DFT-PBEsol predicts that a HfNb2N(100) slab in No. 129 (6.5 Å thick layer) has a surface energy of 2.65 J/m². DFT-r2SCAN predicts that V_N^0 (next to 3 Hf and 3 Zr) in HfZrMoN3 in No. 186 (simulation box of 48 atoms) has a density of states within about 0.4 eV of the Fermi level of 0.506 states/eV per atom.